Calculated properties

formula, space group, system, theory, remark, result
amorphous In-Zn oxide (In:Zn = 1:5), -, "In atom (with a share of the trapped electrons; neighbours O at 2.19, 2.22, 2.23 and 2.23 Å; nearest metal Zn at 3.05 Å; 2.12 Å from the defect) at an O vacancy (charge 0; the missing O was bonded to 1 In and 3 Zn; nearest metals In at 2.1 Å, Zn at 2.2 Å, Zn at 2.5 Å, Zn at 2.7 Å and Zn at 3.1 Å)", r2SCAN meta-GGA, a learned potential made the glass; it may ionize in a larger cell, number of s electrons gained within the atom's sphere on introducing the defect 0.15
HfO2, Pca21, "F on O's site next to Sr on Hf's site, charge 0, spin 1/2, on the O site with 3 Hf at a mean 2.10 Å, about C1 symmetry", r2SCAN on HSE06 geometries, this charge is never the stable one; the electron may be partly the host's own, sum of F atomic spin populations 0.00 electrons; sum of Hf atomic spin populations -0.02 electrons; sum of O atomic spin populations 1.00 electrons; sum of Sr atomic spin populations 0.02 electrons
hexagonal AlN (aluminum nitride), P63mc, "aluminum recoil atom, wurtzite, PKA bonded to 4 N, 192-atom supercell at 0 K, recoil along [-0.52 1 -0.48 0.13], 41° from the nearest bond direction, impact parameter 0.4 Å to the Al atom 3.1 Å ahead", r2SCAN molecular dynamics, -, "largest single-atom E_kin excluding the struck atom, following a recoil of 35.7 eV 6.3 eV; largest single-atom E_kin excluding the struck atom, following a recoil of 42.8 eV 8.2 eV; largest single-atom E_kin excluding the struck atom, following a recoil of 51.4 eV 10.4 eV; largest single-atom E_kin excluding the struck atom, following a recoil of 56.3 eV 11.6 eV; largest single-atom E_kin excluding the struck atom, following a recoil of 61.6 eV 13.1 eV"
interstitial C defect in the near-interface region of an Al2O3/4H-SiC(0001) stack, -, "a-Al2O3 on 4H-SiC(000-1), C face, interface 2, 0.6 Å into the Al2O3, neighbours 1 C, 1 O at q = +2, 1 Al, 1 C, 1 O at q = -4", HSE06 hybrid DFT, one site in one model; a metastable level; the glass itself may hold the carrier; includes a wider rearrangement of the stack; this method missed its lab check; includes rebonding, "E_opt(0 → -1) above EV of 4H-SiC 3.77 eV; structural relaxation energy after vertical charging, q = 0 to q = -1 0.78 eV; E_opt(-1 → 0) above EV of 4H-SiC 1.49 eV; structural relaxation energy after vertical charging, q = -1 to q = 0 1.51 eV; configuration-coordinate difference ΔQ between the 0 and -1 charge states 2.7 amu^½ Å"
bare Si(100) slab with p(2×2) dimer buckling, -, "I atom (bonded to Ti, and to Si of the surface; one of 3 alike) of intact adsorbed TiI4, 0.85 nm⁻² coverage", r2SCAN ΔSCF on r2SCAN+rVV10 geometries, "not checked against measurements; at best metastable, as a reacted form is lower", initial-state part of the I 3d5/2 shift (relative to I bonded to Ti in gaseous titanium tetraiodide) 0.70 eV
In-Zn-O in the amorphous phase (In:Zn at. ratio 5:1), -, "O atom (bonded to 3 In; 3.87 Å from the defect) at interstitial H (charge -1; as H on metal; nearest metals In at 1.8 Å, In at 2.2 Å, In at 2.8 Å, In at 3.0 Å and In at 3.3 Å)", r2SCAN meta-GGA, such values missed their lab check; a learned potential made the glass; the structure isn't a minimum in HSE06; usually not the lowest form at this charge, ¹⁷O quadrupole coupling C_Q (eQV_zz/h) 5.52 MHz; ηQ 0.43
hydroxylated monoclinic ZrO2(-111) surface (4.5 bridging OH/nm²), -, "surface Zr atom (bonded to 6 O; 1.9 Å below the adsorbate-free surface's top heavy atom) beside reacted Ta(NMe2)5 (turned into C10H31N5Ta (with H from the slab, on O)), 0.75 nm⁻² coverage", r2SCAN ΔSCF on r2SCAN+rVV10 geometries, "its lab check passed, but had no case like this; its calibration, in a metal, may not carry over; other products may be lower; less sure for a transition metal in a compound", "EB(Zr 3d5/2) (adsorbate-free surface E_vac = 0, calibrated to one experimental line) 186.11 eV"
bare InP(110), -, "F atom (bonded to In of the surface; one of 2 alike) of reacted SF6 (split into F3S (with no bond to the surface), 2 × F (on In) and F (on P)), coverage 0.68 per nm²", HSE06 ΔSCF on r2SCAN+rVV10 geometries, "its lab check passed, but had no case like this; other products may be lower", "EB(F 1s) (adsorbate-free surface E_vac = 0, calibrated to one experimental line) 688.83 eV"
free pair of neutral lanthanum and rhenium atoms, -, "lowest state found, referenced to the free atoms", scalar-relativistic ωB97M-V, "not checked against measurements; lacks spin-orbit coupling, which matters here", interaction energy at a separation of 1.1 Å 193.5 eV; interaction energy at a separation of 1.2 Å 119.4 eV; interaction energy at a separation of 1.3 Å 73.05 eV; interaction energy at a separation of 1.4 Å 43.88 eV; interaction energy at a separation of 1.5 Å 25.44 eV; interaction energy at a separation of 1.6 Å 13.85 eV
fluorinated α-Al2O3(0001) with 10.2 F/nm², -, "reaction Al(THF)* + THF(g) → Al(THF)2* at a top Al atom (originally bonded to 3 F and 3 O), 1.37 nm² cell of a rebuilt version of the surface", HSE06-D3(BJ)//r2SCAN+rVV10, "not checked against measurements; a state may be metastable; the surface has many rebuilt forms, and lower ones may exist", ligand uptake energy (negative = exothermic) -0.37 eV
wurtzite GaN, P63mc, "Al on Ga's site next to In on Ga's site, charge 0, atom: Al with 4 N at 1.87 to 1.90 Å, part of the defect", PBEsol ΔSCF on r2SCAN geometries, "such values missed their lab check, which had only other elements", Al 2p core-level shift with respect to Al_Ga in the 0 charge state -0.06 eV
sulfur in-diffusion at Ti(0001), -, "starting at the energetically preferred surface site and ending at the preferred site in the first 2.15 Å below the surface, 1.9 S atoms/nm²", BEEF-vdW + harmonic transition-state theory on rescaled rev-vdW-DF2 geometries and vibrations, "not checked against measurements; magnetic, but relaxed without spin; a whole plane shifted sideways, so it may depend on the slab's size; rough, as the saddle is mainly a motion of other atoms", base-10 logarithm of the rate constant in s⁻¹ at 200 °C -6.4; base-10 logarithm of the rate constant in s⁻¹ at 300 °C -3.1; base-10 logarithm of the rate constant in s⁻¹ at 400 °C -0.8
Ga-Zn-O in the amorphous phase (Ga:Zn at. ratio 1:1), -, "O atom (bonded to 2 Ga and 1 Zn; 2.87 Å from the defect) at interstitial H (charge -1; as H on metal; nearest metals Zn at 1.6 Å, Zn at 1.7 Å, Ga at 3.2 Å, Ga at 3.2 Å and Ga at 3.5 Å)", HSE06 on r2SCAN geometries, such values missed their lab check; a learned potential made the glass; usually not the lowest form at this charge; includes a lasting rearrangement of the glass, ¹⁷O quadrupole coupling C_Q (eQV_zz/h) 5.19 MHz
hexagonal boron nitride, -, "H_i-Si_B, at the measured lattice, charge +1, spin 1/2, about Cs symmetry, nucleus: N with 2 B at 1.43 to 1.44 Å and 1 Si at 1.69 Å, 1.69 Å from the atom with the most spin, mean of 2 alike", PBEsol on HSE06 geometries, this charge is never the stable one, ¹⁴N isotropic hyperfine coupling constant 13.5 MHz; ¹⁴N anisotropic hyperfine constant b (A∥ = a + 2b) 2.96 MHz; ¹⁴N nuclear quadrupole coupling constant -1.27 MHz; local spin population from Voronoi analysis 0.054 electrons
isolated slab with 6 metal-atom layers built from bulk ferroelectric Pca21 ZrO2 in the (100) orientation, -, "polar axis c, 1×2 cell, bare, 1 Al for Zr and 1 F for O per 51 Å² cell, dopants in the outermost cation layer", r2SCAN+rVV10, not checked against measurements; the doped film is only metastable, "mean change on doping in the bond vectors of cation layer 1, counted from the face near the dopants 0.36 Å; mean change on doping in the bond vectors of cation layer 2, counted from the face near the dopants 0.20 Å; mean change on doping in the bond vectors of cation layer 3, counted from the face near the dopants 0.08 Å; mean change on doping in the bond vectors of cation layer 4, counted from the face near the dopants 0.04 Å; mean change on doping in the bond vectors of cation layer 5, counted from the face near the dopants 0.02 Å; mean change on doping in the bond vectors of cation layer 6, counted from the face near the dopants 0.01 Å"
the transition state of the gas-phase silylation SiBr4 + SiH2Cl2 → SiHCl2SiBr3 + HBr, -, singlet path, ωB97X-D3(BJ), -, r_H–Br (forming bond) 1.82 Å; Mayer bond order of the forming H-Br bond 0.30
In-Ga-O in the amorphous phase (In:Ga at. ratio 2:1), -, "In atom (bonded to 5 O; 2.90 Å from the defect) at an O vacancy (charge +2; the missing O was bonded to 1 In and 2 Ga; nearest metals Ga at 2.6 Å, In at 2.7 Å, In at 2.9 Å, Ga at 2.9 Å and Ga at 3.5 Å)", LAK on r2SCAN geometries, "such values missed their lab check, which had only other elements; a learned potential made the glass; includes a lasting rearrangement of the glass; the sign means little, as η is near 1", indium-115 quadrupolar coupling C_Q 220 MHz
abstraction GeH4(g) + CF3(g) → GeH3(g) + CHF3(g), -, -, PBE0-D3(BJ)//ωB97X-D3(BJ), -, 298 K reaction enthalpy -80.5 kJ mol⁻¹
"Ge(100)-(2×1), with one F on each dimer atom", -, "etch step (*Ge)2(*GeF)GeF + MeOH(g) → (*Ge)2(*GeF)Ge(OCH3) + HF(g) (MeOH replacing F), 1.28 nm² cell", transition-state theory on RPBE//r2SCAN+rVV10, r2SCAN+rVV10 missed its lab check on barriers, log10 of the forward rate per vacant site (s⁻¹) from the gas at a reactant partial pressure of 1 Torr and 25 °C -5.5; log10 of the forward rate per vacant site (s⁻¹) from the gas at a reactant partial pressure of 1 Torr and 250 °C -2.6; log10 of the forward rate per vacant site (s⁻¹) from the gas at a reactant partial pressure of 1 Torr and 600 °C -0.9
Ga-Zn-O in the amorphous phase (Ga:Zn at. ratio 2:1), -, "O atom (bonded to 2 Ga and 1 Zn; 2.99 Å from the defect) at an O vacancy (charge 0; the missing O was bonded to 2 Ga and 2 Zn; nearest metals Zn at 2.1 Å, Ga at 2.2 Å, Ga at 2.2 Å, Zn at 2.3 Å and Ga at 3.5 Å)", r2SCAN meta-GGA, not checked against measurements; a learned potential made the glass; with the core hole its sign may differ, "initial-state contribution to the O 1s binding energy shift from the average over O atoms in the defect-free film -0.16 eV; O 1s BE shift (initial state only, same atom, defective minus pristine) -0.19 eV"
orthorhombic ZrSi2 (zirconium disilicide), Cmcm, "C49 structure with c < a < b, stretched along [100], all other stresses fully relaxed", r2SCAN meta-GGA, -, length of the most stretched Si–Si bond at 0% tensile strain 2.600 Å; length of the most stretched Si–Si bond at 1% tensile strain 2.610 Å; length of the most stretched Si–Si bond at 2.5% tensile strain 2.626 Å; length of the most stretched Si–Si bond at 5% tensile strain 2.653 Å; length of the most stretched Si–Si bond at 7.5% tensile strain 2.679 Å
rutile stannic oxide, P42/mnm, "V_Sn-Ta_Sn, charge -2, spin 1/2, about C1 symmetry, nucleus: O with 3 Sn at 2.07 to 2.08 Å, 2.63 Å from the atom with the most spin", r2SCAN on HSE06 geometries, -, eQV_zz/h at the ¹⁷O nucleus 5.30 MHz; local spin population from Voronoi analysis 0.081 electrons
WSe2 (tungsten diselenide), -, "tungsten recoil atom, 2H phase, CN = 6 (Se), 150-atom supercell, T = 0 K, r2SCAN+rVV10 lattice parameters, v₀ ∥ [-1 0.52 0.48 0.11], 36° from a bond axis, miss distance 0.9 Å to the W atom 3.2 Å ahead, single MD trajectory, 51.4 eV PKA", RPBE on r2SCAN geometries, not checked against measurements, trajectory maximum of E_pot − E_pot(perfect crystal) 36.85 eV
"single Ni atom adsorbed at an A-type, square-microfaceted step of Cu(111)", -, -, DFT (PBEsol), the same calculation in r2SCAN+rVV10 missed its lab check on metal adatoms, "atomic adsorption energy at the ascending step edge, relative to the free atom (negative if bound) -4.591 eV"